Calculated properties

Crystal; Space group; System; expt.; Functional; Result
ScZr5N6; C2/m, monoclinic; (10-1)-oriented surface; -; DFT-r2SCAN; vacuum work function 2.03 eV
hR24-tungsten triboride; R-3m, rhombohedral; (01-12)-oriented surface; -; DFT-r2SCAN; surface formation energy 2.96 J/m2
claudetite II (arsenic trioxide); P21/c, monoclinic; -; As2O3 (amorphous): shear modulus = 4.5 GPa, Young's modulus = 11.9 GPa; r²SCAN+U; "shear modulus μ 11 GPa; modulus of elasticity 27 GPa"
KLiO; P4/nmm, tetragonal; -; -; r²SCAN+rVV10; "shear modulus μ 31 GPa; modulus of elasticity 78 GPa"
Sc2RuTl; P4/mmm, tetragonal; -; -; DFT-r2SCAN; B0 96 GPa
Ag2BeSnSeS3; Cm, monoclinic; neutral vacant selenium site (VSe), Se-rich regime; -; r²SCAN+rVV10; ΔEf 1.14 eV
YPSe4; P-1, triclinic; (001)-oriented surface; -; r²SCAN+rVV10; ionization potential (IP) 6.17 eV
defect chalcopyrite zinc indium selenide; -; -; -; r²SCAN+rVV10; "shear modulus μ 20 GPa; modulus of elasticity 51 GPa"